Compound & Space group & Case & Theory & Remark & Surface energy γ [J m⁻²] \\
\hline
orthorhombic HfFeP & Pnma, No. 62 & (100) face, d$_{slab}$ = 12.4 Å & MS-PBEl & doubtful: it includes the strain energy of another functional's geometry & 2.47 \\
hexagonal CuIn$_{6}$Sb$_{2}$ & P-62m, No. 189 & (10-10) face, d$_{slab}$ = 20.4 Å & BEEF-vdW & doubtful: it includes the strain energy of another functional's geometry & 0.33 \\
rhombohedral Zr$_{2}$WVC$_{4}$ & R3m, No. 160 & (11-20) face, d$_{slab}$ = 4.7 Å & DFT-HSE06 & doubtful: it includes the strain energy of another functional's geometry & 3.13 \\
RhPdZnGa & P4mm & (110) surface, 10.7 Å film & DFT-HSE06 & doubtful: it includes the strain energy of another functional's geometry & 1.37 \\
V3SiC & Cmcm & (110) surface, 11.5 Å film & DFT-PBEsol & - & 3.26 \\
MgZnO2 & P4/nmm & (100) surface, 9.0 Å film & HISS & doubtful: it includes the strain energy of another functional's geometry & 2.08 \\
tetragonal Ti$_{5}$Te$_{4}$ & I4/m, No. 87 & (101) face, d$_{slab}$ = 13.8 Å & DFT-PBEsol & - & 1.35 \\
monoclinic Al$_{2}$Si$_{2}$O$_{7}$ & P2$_{1}$/c, No. 14 & (010) face, d$_{slab}$ = 4.7 Å & DFT-HSE06 & - & 0.87 \\
rhombohedral TaMo$_{6}$ & R-3m, No. 166 & (0001) face, d$_{slab}$ = 12.7 Å & PET-MAD-S 1.6 (machine-learned potential) & - & 3.36 \\
monoclinic La$_{2}$CoAg & P2$_{1}$/m, No. 11 & (110) face, d$_{slab}$ = 10.3 Å & DFT-PBEsol & - & 0.89 \\
hexagonal Ru$_{3}$Ir & P-6m2, No. 187 & (11-20) face, d$_{slab}$ = 6.7 Å & DFT-PBEsol & - & 3.81 \\
tetragonal AgZnVO$_{4}$ & I-4, No. 82 & (100) face, d$_{slab}$ = 7.6 Å & PBEsol+U & doubtful: it includes the strain energy of another functional's geometry & 0.55 \\
tetragonal Ca$_{4}$In$_{2}$O & I4$_{1}$/amd, No. 141 & (001) face, d$_{slab}$ = 20.5 Å & DFT-r2SCAN & - & 0.78 \\
WRh3 & P63/mmc & (10-10) surface, 14.1 Å film & DFT-PBEsol & - & 2.82 \\
Ti3Mo & Imma & (110) surface, 6.8 Å film & DFT-r2SCAN & doubtful: it includes the strain energy of another functional's geometry & 2.07 \\
monoclinic CrP$_{2}$ (chromium diphosphide) & C2/m, No. 12 & (100) face, d$_{slab}$ = 10.6 Å & PET-OMat-S (machine-learned potential) & - & 1.28 \\